Computed values

Sn3Si7 (space group Imm2), neutral Sn vacancy (site 2 of 3), 30-atom cell by r²SCAN+SOC -> density of states within about 0.4 eV of the Fermi energy 0.121 states/eV per atom
intermetallic Y3PdIn5 (space group #157), neutral Y monovacancy, supercell of 27 atoms by r²SCAN -> mean radial shift ⟨Δr⟩ of the defect's first neighbours (negative if inward) -0.051 angstrom, maximum atomic displacement in the host lattice 0.124 angstrom
rubidium potassium bromide RbK2Br3 (space group #1) by HSE -> volume per atom 39 Å³/atom
hafnium zirconium vanadium nitride Hf2ZrVN4 (space group #160), (11-20)-oriented surface, 6.3 Å thick by HSE -> WF 3.2 eV
MnCuGa (space group P63/mmc), (10-10) surface, 10.6 Å film by HSE (remark: doubtful: it includes the strain energy of another functional's geometry) -> γ_surf 1.5 J/m^2
Sc4Rh2AuCu (space group R-3m) by GGA-PBEsol -> heat of formation -0.7 eV atom⁻¹
Al5AsTeSe3 (space group Imm2) by r²SCAN -> K_0 57 GPa
intermetallic MnFe2Ni3(110) surface (space group #38), 3.7 Å thick by GGA-PBEsol -> γ_surf 2.7 J/m^2
Ti4WC4N (space group #166), neutral W monovacancy, supercell of 40 atoms by r²SCAN -> density of states within about 0.4 eV of the Fermi energy 0.253 states/eV per atom
intermetallic SrPd2Al(10-10) surface (space group #194), 7.5 Å thick by GGA-PBEsol -> WF 3.3 eV
intermetallic Ir3In7 (space group #229), neutral interstitial In, in the iridium-rich limit, using a cell of 40 atoms by GGA-PBEsol (remark: doubtful) -> E_f 1.6 eV
MgLaNO (space group #26), neutral O monovacancy, 32-atom supercell, referenced to the pure elements by vdW-DF2 (remark: doubtful: it includes the strain energy of another functional's geometry) -> E_f 6.5 eV
Nb2Ru6B (space group Fm-3m), (111) surface, 4.5 Å film by BEEF-vdW -> WF 5.1 eV
intermetallic Sr2Pd(100) surface (space group #140), 14.9 Å thick by vdW-DF-cx -> computed band gap E_g 0.0 eV
intermetallic CaScPt2Ga2 (space group #164), neutral Pt-on-Ga antisite defect, 36-atom supercell, referenced to the pure elements by MS-PBEl (remark: doubtful: it includes the strain energy of another functional's geometry) -> E_f 0.5 eV
hexagonal Nb5Si3, substitutional W impurity at the Si site, 5.56% W-doped by r²SCAN -> density of states within about 0.4 eV of the Fermi energy 0.590 states/eV per atom
zirconium niobium aluminum carbide ZrNbAlC (space group #164) by r²SCAN -> length of lattice vector a 3.217 angstrom, c lattice constant 14.23 angstrom, crystal density 5.813 g/cc, average nearest-neighbor distance ⟨d_NN⟩ 2.403 angstrom, minimum atomic pair distance r_min 2.207 angstrom
intermetallic TiNb5(100) surface (space group #65), 9.2 Å thick by HSE -> WF 4.7 eV
intermetallic MoPt5 (space group #65) by r²SCAN -> volume per atom 15 Å³/atom
Ba2TiMnSe6, (10-10) film, about 12 Å thick by HSE (remark: not the ground state; doubtful) -> computed band gap E_g 0.2 eV
indium iron cobalt nitride In2FeCo9N3 (space group #164) by r²SCAN -> heat of formation 0.0 eV atom⁻¹
intermetallic Sr4Mg3 (space group #65), substitutional Zn impurity at the Mg site, 1 of 12 replaced by GGA-PBEsol -> energy of substitution 0.2 eV
CaSeO3 (space group #14), substitutional In impurity at the Se site, 1 of 8 replaced by HSE -> computed largest eigenvalue gap in the neighborhood of the Fermi level 2.753 eV, computed highest occupied to lowest unoccupied eigenvalue gap 2.341 eV, net spin magnetisation per cell 1 Bohr magnetons, largest on-site spin moment 0.403 Bohr magnetons
NaSO2Br (space group #11) by r²SCAN (remark: doubtful: it relaxed to a cell whose proportions differ from the given one's by over 8%) -> K_0 13 GPa
Sb6S4Te5 (space group #8), ultrathin sheet, 1 monolayer by DFT-LDA -> directionally averaged hole effective mass (harmonic mean) 0.515 mₑ
intermetallic Mn3Au4 (space group #139), substitutional vanadium impurity at the Mn site (14-fold site), 1 of 15 replaced by GGA-PBEsol (remark: not the ground state) -> density of states within about 0.4 eV of the Fermi energy 0.654 states/eV per atom, spin polarisation near the Fermi level -22.63 %, net spin magnetisation per cell 54.71 Bohr magnetons, largest on-site spin moment 3.886 Bohr magnetons
intermetallic Y2CoZn (space group #225), neutral Y monovacancy, supercell of 32 atoms by EV93 -> density of states within about 0.4 eV of the Fermi energy 0.809 states/eV per atom
intermetallic Ti2Ru4PtAl3 (space group #160), neutral Ru monovacancy (site 2 of 4), supercell of 30 atoms by GGA-PBEsol -> density of states within about 0.4 eV of the Fermi energy 0.402 states/eV per atom
Pb8Sn2Se3S3Te4 (space group #38) by r²SCAN -> crystal density 7.391 g/cc, average nearest-neighbor distance ⟨d_NN⟩ 2.961 angstrom, length of lattice vector a 6.273 angstrom, unit cell dimension b 6.273 angstrom, c lattice constant 31.27 angstrom, average bond length from Se to its 6 closest atoms 3.105 angstrom
rubidium titanium oxide Rb2Ti6O13 (space group #12), neutral Ti monovacancy (site 1 of 3), supercell of 42 atoms by HSE -> mean radial shift ⟨Δr⟩ of the defect's first neighbours (negative if inward) -0.046 angstrom, maximum atomic displacement in the host lattice 1.190 angstrom
ordered PbSe0.25Te0.75 (space group #6), neutral Se-on-Te antisite defect (site 1 of 3), 32-atom supercell, referenced to the pure elements by BLYP (remark: doubtful: it includes the strain energy of another functional's geometry) -> E_f -0.4 eV
Mg2YAu2 (space group I4/mmm), (100) surface, 6.1 Å film by r²SCAN -> average nearest-neighbor distance ⟨d_NN⟩ 2.758 angstrom, height difference between the highest and lowest nuclei in the film 4.493 angstrom, minimum atomic pair distance r_min 2.632 angstrom